Calculated properties

Within a collision-limit estimate on CCSD(T)//PBE0-D3(BJ), the gas-phase reaction AlEt2Cl → AlEt2 + Cl (remark: not checked against measurements) is found to have an upper bound on log10(k∞/s⁻¹) at 200 °C of -39.4, an upper bound on log10(k∞/s⁻¹) at 300 °C of -29.6 and an upper bound on log10(k∞/s⁻¹) at 400 °C of -22.7.